First-principles data

sodium strontium yttrium hydride (NaSrYH6) (#143) by DFT (r2SCAN) → E_form -0.60 eV/atom
rubidium sodium molybdenum oxide (RbNaMo3O10) (#62) by DFT (r2SCAN) → shortest Mo–O bond length 1.70 angstrom, shortest Na–O bond length 2.33 angstrom, shortest Rb–O bond length 2.89 angstrom
YTh3O8 (C2/m) by DFT (r2SCAN) → net spin moment 0.08 Bohr magnetons per atom
K3Cu8Te2S4 (C2/m) by DFT (r2SCAN) → N_3d(EF) of Cu in states/(eV·Cu atom) 0.24, N_5s(EF) of Te in states/(eV·Te atom) 0.006, N_5p(EF) of Te in states/(eV·Te atom) 0.50, N_3p(EF) of S in states/(eV·S atom) 0.37
Li2BeSiS4 (#82) by r2SCAN shifted to the HSE06 gap → refractive index perpendicular to the c axis at 589 nm 2.17, real part of the refractive index for E ∥ c at 589 nm 2.19
C4H8AgNO3S2 (#14) by r2SCAN+rVV10 → average Bader volume of Ag 21.0 Å3, average Bader volume of C 8.9 Å3, average Bader volume of O 15.8 Å3, average Bader volume of N 5.9 Å3, average Bader volume of H 6.1 Å3, average Bader volume of S 21.4 Å3
C12H9I2N3Pb (Cc) by r2SCAN+rVV10 → N 2p electron count per atom (filled states) 3.6, N 2p-band center vs. VBM (occupied states) -5.52 eV, H 1s electron count per atom (filled states) 0.6, H 1s-band center vs. VBM (occupied states) -6.88 eV, I 5p electron count per atom (filled states) 5.5, I 5p-band center vs. VBM (occupied states) -1.46 eV
MnSb4SeS6 (C2/m) by r2SCAN+rVV10 → average Bader volume of Mn 12.0 Å3, average Bader volume of Sb 21.5 Å3, average Bader volume of Se 30.0 Å3, average Bader volume of S 27.0 Å3
Mg5Ga4Ge (P4/mmm) by DFT (r2SCAN) → λ_dip (reflectance) 490 nm, R at the reflectance dip 58 %
C8H2O4F4·2H2O (P21/c) by r2SCAN+rVV10 shifted to the HSE06 gap → refractive index along the b axis at 589 nm 1.56, refractive index n for 589 nm light polarised at 30° to the c axis 1.73, n(589 nm) at 19° from the a axis 1.87
rubidium potassium copper fluoride (Rb4KCu3F12) (#139) by DFT (r2SCAN) → average Bader charge of Rb 0.91 e, average Bader charge of K 0.88 e, average Bader charge of Cu 1.52 e, average Bader charge of F -0.76 e
SrLaAuTeSe2 (#63) by r2SCAN+rVV10 → density-of-states mass of conduction electrons 1.2 m₀, electron effective density of states (Nc) at 300 K 3.4e+19 per cm³, gap to the next-higher conduction band 0.00 eV, mh* 0.61 m₀, hole density-of-states effective mass 1.2 m₀, valence-band effective DOS at 300 K 3.4e+19 per cm³
PbReO4F (#12) by r2SCAN+rVV10 → main component Vzz of the EFG tensor at F 5.16 ×10²¹ V/m², (Vxx − Vyy)/Vzz at the F site 0.55
strontium lanthanum chromium oxide (Sr3LaCr2O8) (#38) by r2SCAN+U → shear modulus 87.9 GPa, modulus of elasticity 221 GPa, negative ratio of transverse to axial strain 0.26, density ρ 5.75 g/cm3, bulk modulus under hydrostatic loading 151 GPa, universal anisotropy index A^U 0.04
thorium nitride (Th3N4) (#166) by DFT (r2SCAN) → electron band mass 0.96 m₀
CuScOS (#17) by DFT (r2SCAN) → conduction-band effective mass along c 0.68 m₀, a-axis electron effective mass 0.69 m₀, electron m* (∥ b) 19 m₀